Calculated properties

At the HSE06 on r2SCAN geometries level, an O atom (bonded to 1 In, 1 Ga and 1 Zn; 2.89 Å from the defect) at an O vacancy (charge 0; the missing O was bonded to 1 In, 1 Ga and 1 Zn; nearest metals Zn at 1.7 Å, In at 1.8 Å, Ga at 2.4 Å, Zn at 2.9 Å and In at 3.2 Å) in amorphous In-Ga-Zn oxide (In:Ga:Zn = 2:1:2) (remark: such values missed their lab check; a learned potential made the glass) shows a ¹⁷O C_Q of 4.88 MHz.
At the PBEsol + Boltzmann transport with a constant mean free path level, Nb3Ru5B2 in P4/mbm (r2SCAN structure) (remark: the same calculation in r2SCAN missed its lab check; so anisotropic that a polycrystal's value can lie far from the mean) shows a 295 K Hall concentration (unsigned, from the mean Hall coefficient) of 0.251 ×10²² cm⁻³.
According to r2SCAN+rVV10, an O dangling bond (backed by two Hf) with added H near the interface of amorphous HfO2 on monolayer WSe2 (1.4 Å into the amorphous HfO2 from interface 2) (remark: one site in one model; a lower structure may be missing; not checked against measurements) has a passivation reaction energy (negative if exothermic) exchanging atoms with H2 molecules (Fermi level at mid-gap of monolayer WSe2) of -0.50 eV.
According to CCSD(T)//ωB97X-D3(BJ), F⁻ production by DEA to gas-phase IrF(NH₂) with Ir(NH₂) as the neutral fragment (remark: not checked against measurements; a ground state's spin is unsure) has a thermodynamic threshold (T = 0 K) of 1.41 eV.
At the HSE06 + one-dimensional multiphonon theory level, titanium at the gallium position in gallium arsenide (net spin moment: 0 μB for charge +1, 1 μB for charge 0) (remark: other routes probably dominate; such values missed their lab check badly, and real capture can be far faster) shows a hole capture cross section by direct multiphonon emission at 300 K for the defect in charge state 0 of 1e-19 cm², a hole capture cross section by direct multiphonon emission at 150 K for the defect in charge state 0 of 7.1e-20 cm², a hole capture cross section by direct multiphonon emission at 450 K for the defect in charge state 0 of 1.2e-19 cm², a hole trapping coefficient at 300 K via direct multiphonon emission, trap charge state 0 prior to capture of 1.6e-12 cm³/s and a thermal activation energy of σp near 300 K, hole capture by the defect in charge state 0 of 0.01 eV.
According to PBE0-D3(BJ)//ωB97X-D3(BJ), the gas-phase ion-pair formation e⁻ + ZrF4(NMe3) → ZrF3(NMe3)⁺ + F⁻ + e⁻ (remark: not checked against measurements) has a thermodynamic threshold (T = 0 K) of 8.87 eV.
According to RPBE on rescaled r2SCAN geometries, fluorine trapped by the titanium vacancy in titanium aluminide in P4/mmm, No. 123 (F adjacent to 4 Ti, after one lattice Al hops into the Ti vacancy, counting the cost of creating the vacancy, F₂ gas as F source, pure Ti as sink for the removed atom) (remark: not checked against measurements; run without spin, though r2SCAN would give the crystal moments) has a heat of solution without zero-point correction of -0.72 eV and a dissolution energy with r2SCAN zero-point correction of -0.70 eV.
At the LAK on r2SCAN geometries level, an O atom (bonded to 1 In, 1 Ga and 2 Zn; 3.61 Å from the defect) at interstitial H (charge +1; as a hydroxyl; nearest metals Ga at 2.4 Å, In at 2.5 Å, Ga at 2.5 Å, Zn at 2.6 Å and Ga at 2.9 Å) in In-Ga-Zn oxide (amorphous, 2:2:1 metal atomic ratio) (remark: such values missed their lab check; a learned potential made the glass) shows a ¹⁷O C_Q of -1.52 MHz.
According to r2SCAN meta-GGA, an O atom (bonded to 3 In; 3.68 Å from the defect) at interstitial H (charge +1; as a hydroxyl; nearest metals Ga at 2.5 Å, In at 2.6 Å, In at 2.6 Å, Zn at 2.8 Å and In at 2.9 Å) in In-Ga-Zn oxide (amorphous, 2:1:1 metal atomic ratio) (remark: such values missed their lab check; a learned potential made the glass; the sign means little, as η is near 1) has a ¹⁷O C_Q of -1.90 MHz and an EFG asymmetry parameter η of 0.97.
According to r2SCAN + Boltzmann transport with a constant mean free path, Hf₄NiP in P4/mcc, No. 124 (r2SCAN-relaxed structure) (remark: this method missed its lab check; a component's sign depends on the scattering that is assumed; the bands' parts of the mean Hall coefficient nearly cancel, so unequal scattering could change even its sign) has an ordinary Hall effect (OHE) coefficient in a weak a-axis magnetic field at 295 K (negative for electrons) of -0.287 ×10⁻¹⁰ m³/C, a low-field ordinary RH (295 K, H ∥ c) of -4.72 ×10⁻¹⁰ m³/C and a direction-averaged ordinary low-field Hall coefficient RH at 295 K (negative for electrons) of -1.76 ×10⁻¹⁰ m³/C.
According to transition-state theory on r2SCAN+rVV10, the reaction B2H6 → B2H5* + H* (in which further bonds part too, opening one of the surface's Si-O bonds) on dried amorphous SiO₂ surface exposing strained Si sites (free OH density 1.4 nm⁻²) (1.45 nm² slab cell, gas phase at 10 Pa) (remark: this method missed its lab check on sticking probabilities; one patch of a glass that a learned potential made; the slab has a lower form) has an Arrhenius activation energy at 250 °C, relative to the adsorbed state of 0.54 eV, a log10 of the first-order pre-exponential factor for reaction of the adsorbed species in s⁻¹ at 250 °C of 11.1, a log10 of the surface reaction rate constant relative to the adsorbed state, k in s⁻¹, T = 250 °C of 5.9 and a log10 of the one-way (forward) rate per site in s⁻¹ at 250 °C, with no reverse reaction of -1.1.
According to rev-vdW-DF2, the reaction HCl* → Cl* + H* on Ni/Si-terminated NiSi(010) (axes b < a < c) has a d(Cl–H) at the transition state for the bond being cleaved of 1.50 Å, a ν‡ (magnitude of the imaginary frequency, fixed slab) of 567 1/cm, a net adsorbate charge at the transition state from Bader analysis of -0.25 e and a zero-point vibrational energy correction to the forward reaction barrier of -0.08 eV.
According to r2SCAN+rVV10, the reaction Si-N + H2 → Si-H + H-N of one molecule with one Si-N bond in hydrogenated amorphous silicon carbon nitride (SiCN:H) with 39 at.% H (model composition Si₃₆N₂₂C₂₈H₅₄) (lowest-lying among such bonds considered) (remark: barely checked against measurements; the glass is a bond-switching model; probably about 0.2 eV too low, to judge by coupled cluster on molecules; the attacked bond doesn't fully break) has an energy of the transition state with respect to the separated reactants (free molecule and glass) of 1.57 eV.
According to CCSD(T)//PBE0-D3(BJ), the gas-phase reaction ZnHCl → ZnH + Cl has a bond dissociation enthalpy, ΔH_298 of 457.1 kJ mol⁻¹.
According to r2SCAN ΔSCF on HSE06 geometries, an O atom (bonded to 3 Al at 1.75 to 1.92 Å; 2.4 Å into the amorphous Al2O3 from the interface) in a stack of Al₂O₃ film on the In-terminated InP(001) substrate (remark: atoms' shifts narrowly missed their lab check; one small model of the interface) has an O 1s binding energy shift relative to the average inside the amorphous Al₂O₃ of -0.20 eV.
According to r2SCAN ΔSCF on r2SCAN+rVV10 geometries, a C atom (bonded to H and 2 C; one of 3 alike) of intact adsorbed Pt(MeCp)Me3 on clean TiN(100) (θ = 0.86 nm⁻²) (remark: its lab check passed, but had no case like this; partly dissociated, with a bond stretched by over 18%) has a C 1s BE (vs. EF, one-point calibration to experiment) of 284.51 eV.
At the LAK on r2SCAN geometries level, a Ga atom (bonded to 4 O; to 5 O without the defect; 2.43 Å from the defect) at an O vacancy (charge 0; the missing O was bonded to 3 In and 1 Ga; nearest metals In at 1.8 Å, In at 2.0 Å, In at 2.2 Å, Ga at 2.4 Å and Ga at 3.3 Å) in amorphous InGaZnO4 (remark: such values missed their lab check; a learned potential made the glass) shows a ⁷¹Ga NMR quadrupolar coupling parameter C_Q of 26.0 MHz.
According to transition-state theory on r2SCAN+rVV10 (no better than guessing on published processes), the initial uptake of bis(ethylcyclopentadienyl)ruthenium after the inhibitor (dimethylamino)trimethylsilane (100 Pa; a layer with a one-molecule gap in each cell wherever it stays, which leaves SiOCH with none) on bare Cu(111) versus methylated amorphous SiO₂ (a model of SiOCH), with 2.8 Si-CH₃ and 1.4 OH per nm² (precursor supplied at 10 Pa) (remark: this method missed its lab check on sticking probabilities; first steps on ideal surfaces, not a film's selectivity; one patch of a glass that a learned potential made; the slab may have a lower form; this approach missed its lab check on selectivity; uptake on Cu(111) may be too high; uptake on SiOCH may be too high) has a log10 of the uptake rate ratio of Cu(111) to SiOCH at 250 °C of 15.8 and a log10 of the uptake rate ratio of Cu(111) to SiOCH at 350 °C of 12.6.
According to r2SCAN+rVV10//rev-vdW-DF2, the reaction Ti(CH3)2Cp2* → Ti(cyclo[CCHCHCHCH])(CH3)2(Cp)* + H* on Al-terminated Al3Ti(110) precovered with 2.7 CH3CH(CH2)CH3 per nm² (surface cell area 1.87 nm²) (remark: the same calculation in rev-vdW-DF2 missed its lab check on clean surfaces' barriers; the barrier may be too high, as the path starts above the reactants' lowest state) has a saddle-point energy with respect to the gaseous reactant of 0.69 eV.
According to r2SCAN+rVV10, Si2H6 adsorbed on bare rutile SnO2(110) (coverage 0.78 per nm², intact) (remark: at best metastable, as a reacted form is lower in r2SCAN+rVV10) has a VL shift upon adsorption of -0.90 eV.
According to ωB97M-V/SMD//B3LYP-D4 with no outer waters, aqueous [CrCl(H2O)4]⁺ (square pyramidal, quintet) has a Wiberg bond order of the Cr–Cl bond of 0.47, a lowest Cr–H2O bond order (Wiberg) of 0.12 and a largest Cr–O(water) Wiberg bond index of 0.27.
At the rev-vdW-DF2//r2SCAN+rVV10 level, the reaction Mo(CO)6 → Mo(CO)5* + CO* on clean NiAl(110) (0.92 nm² supercell) (remark: r2SCAN+rVV10 missed its lab check on barriers) shows an activation barrier from the adsorbed state of 0.01 eV and an ETS − E(separated reactants) of -0.47 eV.
According to r2SCAN+rVV10, one Ar atom in glassy Nb₂O₅ (transition state at a single cell's bottleneck: centre to nearest atom of the empty glass 1.91 Å, ring composition 5 Nb and 5 O, shortest guest–glass separation Ar···O 2.48 Å) (remark: a learned potential made the glass; bonds of the glass change) has a Bader effective charge of argon of 0.00 e, a largest shift in position of a host atom of 0.63 Å, a distortion energy of the glass matrix of 1.21 eV and a residual strain energy E_strain after removing the gas of 0.11 eV.
At the HSE06 hybrid DFT level, Li on Ca's site in CaF2 in Fm-3m (remark: the host's gap may be too narrow; not checked against measurements) shows a (0/-) level relative to the valence band maximum of 1.40 eV and a (0/-) level's depth below the conduction band minimum of 8.05 eV.